First-principles data

compound & case & method & remark & result \\
\hline
methylated amorphous SiO2 (a model of SiOCH), with 2.8 Si-CH3 and 1.4 OH per nm², carrying the product of O-H* + Mo(PhEt)2 → O-Mo(PhEt)(PhEt·H)* & reaction Mo(PhEt)(PhEt·H)* + H2 → Mo(PhEt·H)(H2)* + PhEt (with the co-reactant's H-H bond parted), lateral cell area: 1.45 nm² & HSE06-D3(BJ)//r2SCAN+rVV10 & not checked against measurements; one patch of a glass that a learned potential made; the precursor's own reaction is doubtful; the slab may have a lower form & reaction energy to the adsorbed products, relative to the separated reactants -0.06 eV; ΔE$_{rxn}$ (separated reactants → separated products) 0.54 eV; ΔE$_{des}$ (gaseous product) 0.60 eV \\
amorphous Ta$_{2}$O$_{5}$ with 4.7 OH/nm² after Mo(cht)(CO)$_{3}$ → Mo(cht)(CO)$_{2}$* + CO & reaction Mo(cht)(CO)2* + H2 → MoH(CO)2(cht·H)* (with further changes of bonds), lateral cell area 1.27 nm², under 10 Pa of gas & transition-state theory on ωB97M-V//r2SCAN+rVV10 & not checked against measurements; a higher saddle may lie on the way; one patch of a glass that a learned potential made; other bonds change too; the slab has a lower form & log k (base 10, k in s⁻¹) for the surface reaction from the adsorbed state at 250 °C -4.4 \\
bare Pt(111) & reaction C4H10O3P* + H2O → BuPO3H2 + OH* at a full inhibitor layer of butylphosphonic acid (bound by BuPO3H2 → PC4H10O3* + ½ H2; 4.8 per nm²), 1.67 nm² cell & RPBE//r2SCAN+rVV10 & r2SCAN+rVV10 missed its lab check on layers' densities and losses; a higher saddle may lie on the way & reaction barrier from the adsorbed state 1.66 eV; ΔE$_{TS}$ (vs. separated reactants) 2.01 eV \\
Mo(110) surface covered by half a monolayer of oxygen on triply coordinated sites in a (2×1) pattern & reaction MoO2Cl2 → MoOCl2* + O*, lateral cell area: 1.12 nm² & RPBE//r2SCAN+rVV10 & r2SCAN+rVV10 missed its lab check on barriers; a higher saddle may lie on the way & ΔE$_{TS}$ (vs. separated reactants) -0.14 eV \\
bare Ru(10-10) & reaction MoOCl4 → MoOCl3* + Cl*, 0.92 nm² cell, gas at 10 Pa & transition-state theory on rev-vdW-DF2//r2SCAN+rVV10 & this method missed its lab check on sticking probabilities; its electronic state is in doubt; other bonds change too; r2SCAN+rVV10's magnetism here may be an artefact & log10(k_−1/s⁻¹) for the reverse step at 250 °C 3.1; log10 of the reactive uptake coefficient at 250 °C 0.0 \\
a-HfO$_{2}$ (6.7 OH/nm²) & reaction MoOCl4 → MoOCl3* + Cl*, lateral cell area: 1.19 nm² & r2SCAN+rVV10 & this method missed its lab check on barriers; a lower path may exist; a proton moves first, over the path's highest saddle; includes a rearrangement of the surface; one patch of a glass that a learned potential made; other bonds change too & reaction barrier from the adsorbed state 0.41 eV \\
clean β-Mo$_{2}$N-type tetragonal W$_{2}$N(001) & tetrakis(dimethylamido)hafnium adsorbed, lateral cell area: 1.46 nm² & RPBE//r2SCAN+rVV10 & not checked against measurements; its electronic state is in doubt; the slab has a lower form & E$_{ads}$ of the molecule (negative = bound) -0.58 eV \\
a-TiO$_{2}$ (4.1 OH/nm²) & reaction O-[C3H9Si]* + TiCl4 → O-TiCl3* + [C3H9Si]Cl at a full inhibitor layer of (dimethylamino)trimethylsilane (bound by SiMe3(NMe2) + H* → SiC3H9* + C2H7N; 3.4 per nm²), less one molecule per cell,, lateral cell area: 1.46 nm² & rev-vdW-DF2//r2SCAN+rVV10 & not checked against measurements; one patch of a glass that a learned potential made & ΔE$_{TS}$ (vs. separated reactants) 0.53 eV; reaction barrier from the adsorbed state 1.20 eV; reaction energy to the adsorbed products, relative to the separated reactants 0.07 eV; ΔE$_{rxn}$ (separated reactants → separated products) 0.08 eV \\
amorphous Si$_{3}$N$_{4}$ with 4.3 NH$_{2}$ and 4.3 NH per 100 Å² of surface & H2O adsorbed on a full inhibitor layer of 1,2,4-triazole (bound by triazole + NH2* → C2H2N3* + NH3; 3.4 per nm²), lateral cell area 1.16 nm², under 10 Pa of gas & transition-state theory on rev-vdW-DF2//r2SCAN+rVV10 & r2SCAN+rVV10 missed its lab check on layers' densities and losses; one patch of a glass that a learned potential made; the slab has a lower form & log10 of the equilibrium site occupancy (fraction of sites) by the intact molecule at 250 °C, neglecting reactions -6.0 \\
clean W(110) & reaction HfCl4 → HfCl3* + Cl* at a full inhibitor layer of acetone (bound by acetone → C3H5O* + ½ H2; 4.7 per nm²), lateral cell area 1.48 nm², under 10 Pa of gas & transition-state theory on optB88-vdW//r2SCAN+rVV10 & not checked against measurements; from a constrained structure, not a true saddle; the top may be a constrained point on the way into the layer; with estimated vibrations & log k (base 10, k in s⁻¹) for the surface reaction from the adsorbed state at 250 °C 8.3 \\
clean Cu(111) & HfCl4 adsorbed on a full inhibitor layer of pinacolborane (bound by HBpin → BC6H12O2* + ½ H2; 2.7 per nm²), lateral cell area: 1.48 nm² & transition-state theory on optB88-vdW//r2SCAN+rVV10 & not checked against measurements; with estimated vibrations & log10[k$_{des}$,mol (s⁻¹)] at 150 °C 12.4 \\
bare TiN(100) surface & reaction Mo(cht)(CO)3 → C10H7MoO3* + H* (by C-H scission, on the surface's metal atoms; Mo(cht)(CO)3 = tricarbonyl(cycloheptatriene)molybdenum) at a full inhibitor layer of bis(dimethylamino)dimethylsilane (bound by SiMe2(NMe2)2 → SiC4H12N* + C2H6N*; 1.1 per nm²), less one molecule per cell,, lateral cell area 1.78 nm², under 10 Pa of gas & transition-state theory on optB88-vdW//r2SCAN+rVV10 & not checked against measurements; with estimated vibrations & log k (base 10, k in s⁻¹) for the surface reaction from the adsorbed state at 250 °C -0.1 \\
clean Co(0001) & reaction Ru(EtCp)2 → C14H17Ru* + H* (by C-H scission; Ru(EtCp)2 = bis(ethylcyclopentadienyl)ruthenium) at a full inhibitor layer of trimethoxy(propyl)silane (bound by Si(nPr)(OMe)3 → SiC6H15O3* + ½ H2; 1.4 per nm²), lateral cell area 1.47 nm², under 10 Pa of gas & transition-state theory on rev-vdW-DF2//r2SCAN+rVV10 & not checked against measurements; an unconfirmed saddle; the inhibitors move aside, over an unknown barrier; with estimated vibrations & activation energy of the reaction from the adsorbed state, from the local Arrhenius slope at 250 °C 0.86 eV; log k (base 10, k in s⁻¹) for the surface reaction from the adsorbed state at 250 °C 4.8; log10(k_−1/s⁻¹) for the reverse step at 250 °C 5.4; log10 of the reactive uptake coefficient at 250 °C -7.0 \\
Si0.5Ge0.5(100)-(2×1), with one H on each dimer atom & Si3H8 adsorbed, 1.22 nm² cell & transition-state theory on optB88-vdW//r2SCAN+rVV10 & not checked against measurements; one random arrangement of the alloy & log10[k$_{des}$,mol (s⁻¹)] at 150 °C 11.1; log10[k$_{des}$,mol (s⁻¹)] at 250 °C 12.3; log10[k$_{des}$,mol (s⁻¹)] at 350 °C 13.0 \\
clean Rh(111) & MoCl5 adsorbed on a full inhibitor layer of butanethiol (bound by BuSH → C4H9S* + ½ H2; 7.0 per nm²), lateral cell area 0.99 nm², under 10 Pa of gas & transition-state theory on rev-vdW-DF2//r2SCAN+rVV10 & not checked against measurements; its electronic state is in doubt; r2SCAN+rVV10's magnetism here may be an artefact; the adsorbed precursor is ionized, so this holds only at about one per cell; with estimated vibrations & log10 of the equilibrium site occupancy (fraction of sites) by the intact molecule at 400 °C, neglecting reactions -7.1 \\
OH-covered Cu$_{2}$O(100) (5.6 bridging OH per nm²), a model for native Cu oxide & reaction C2H5O* + H2O → EtOH + OH* at a full inhibitor layer of ethanol (bound by EtOH + OH* → C2H5O* + H2O; 5.6 per nm²), lateral cell area 1.43 nm², under 10 Pa of gas & transition-state theory on optB88-vdW//r2SCAN+rVV10 & r2SCAN+rVV10 missed its lab check on layers' densities and losses & log10 of net reaction events per site per second at 150 °C, disregarding competing reactions -7.7; log10 of net reaction events per site per second at 250 °C, disregarding competing reactions -6.1; log10 of net reaction events per site per second at 350 °C, disregarding competing reactions -4.9; log10 of net reaction events per site per second at 450 °C, disregarding competing reactions -4.1 \\
a-Al$_{2}$O$_{3}$ (7.2 OH/nm²) & MoCl5 adsorbed on a full inhibitor layer of octylphosphonic acid (bound by OctPO3H2 → OctPO3H2*; 4.5 per nm²), lateral cell area: 1.11 nm² & r2SCAN+rVV10 & not checked against measurements; one patch of a glass that a learned potential made; the reference layer relaxed to a lower form; the slab has a lower form & E$_{ads}$ of the molecule (negative = bound) -0.58 eV \\
bare cubic TaN(100), distorted & reaction Mo(PhEt)2 → C16H19Mo* + H* (by C-H scission, with the H going to the surface's N; Mo(PhEt)2 = bis(ethylbenzene)molybdenum), 1.54 nm² cell & r2SCAN+rVV10 & this method missed its lab check on barriers; a higher saddle may lie on the way; a structure isn't fully relaxed; the adsorbed molecule has a nearly broken bond; the ideal slab's distortion is peculiar to this cell & reaction barrier from the adsorbed state 0.72 eV \\
amorphous MoO$_{3}$ with an OH density of 4.1 nm⁻², as a model of native Mo oxide & tricarbonyl(trimethylenemethane)ruthenium adsorbed on a full inhibitor layer of ethanol (bound by EtOH + OH* → C2H5O* + H2O; 3.4 per nm²), less one molecule per cell,, lateral cell area 1.46 nm², under 10 Pa of gas & transition-state theory on r2SCAN+rVV10 & not checked against measurements; one patch of a glass that a learned potential made; with estimated vibrations & log10 of the equilibrium site occupancy (fraction of sites) by the intact molecule at 250 °C, neglecting reactions -8.2 \\
Si(100)-(2×1):H with one H per dimer atom & reaction C4H10O3P* + H2 → BuPO3H2 + H* at a full inhibitor layer of butylphosphonic acid (bound by BuPO3H2 + H* → PC4H10O3* + H2; 5.1 per nm²), lateral cell area: 1.18 nm² & r2SCAN+rVV10 & this method missed its lab check on layers' densities and losses & ΔE$_{rxn}$ (separated reactants → separated products) 1.71 eV \\
hydroxylated rutile SnO$_{2}$ (110) slab with 4.7 terminal OH/nm² and 4.7 bridging OH/nm² & reaction Ru(tmm)(CO)3 → Ru(tmm)(CO)2* + CO (Ru(tmm)(CO)3 = tricarbonyl(trimethylenemethane)ruthenium) at a full inhibitor layer of (dimethylamino)trimethylsilane (bound by SiMe3(NMe2) + H* → SiC3H9* + C2H7N; 2.3 per nm²), lateral cell area 1.29 nm², under 10 Pa of gas & transition-state theory on optB88-vdW//r2SCAN+rVV10 & not checked against measurements; from a constrained structure, not a true saddle; sensitive to the slab's thickness; the final products' energy is unknown; with estimated vibrations & log10 of net reaction events per site per second at 150 °C, disregarding competing reactions -45.1; log10 of net reaction events per site per second at 250 °C, disregarding competing reactions -36.4; log10 of net reaction events per site per second at 350 °C, disregarding competing reactions -30.5 \\
hydroxylated monoclinic ZrO2(-111), with 4.5 bridging OH per nm², carrying the product of O-H* + MoO2Br2 → O-MoO2Br* + HBr & reaction MoO2Br* + H2 → MoHOBr(OH)*, 1.33 nm² cell, gas at 10 Pa & transition-state theory on ωB97M-V//r2SCAN+rVV10 & not checked against measurements; the product can fall back, so it assumes a further step that takes 1 s; with estimated vibrations & log10 of net reaction events per site per second at 150 °C, disregarding competing reactions -17.9; log10 of net reaction events per site per second at 250 °C, disregarding competing reactions -14.2; log10 of net reaction events per site per second at 350 °C, disregarding competing reactions -13.4; log10 of net reaction events per site per second at 450 °C, disregarding competing reactions -13.2 \\
wurtzite CoO(0001) with 5.7 bridging OH per nm² (a model of cobalt's native oxide) & reaction O-[C4H12NSi]* + Hf(NMe2)4 → O-Hf(NMe2)3* + [C4H12NSi]NMe2 (Hf(NMe2)4 = tetrakis(dimethylamido)hafnium) at a full inhibitor layer of bis(dimethylamino)dimethylsilane (bound by SiMe2(NMe2)2 + H* → SiC4H12N* + C2H7N; 2.8 per nm²), 1.40 nm² cell, gas at 10 Pa & transition-state theory on HSE06-D3(BJ)//r2SCAN+rVV10 & not checked against measurements; from a constrained structure, not a true saddle; other bonds change too; with estimated vibrations & log k (base 10, k in s⁻¹) for the surface reaction from the adsorbed state at 250 °C -37.6; log10 of the reactive uptake coefficient at 250 °C -51.4 \\